Calculated properties

1. tetragonal Ag₂ZnSnS₄ in I4̄2m, tetragonal: DFT-LDA (remark: doubtful: the gap is so narrow that the bands may be crossed or inverted) computed smallest direct gap 0.143 eV
2. rhombohedral Cd₂InAl₃O₈ in R3̄m, rhombohedral, on the lattice of Zn2InAl3O8: evGW0@r2SCAN computed smallest direct gap 4.866 eV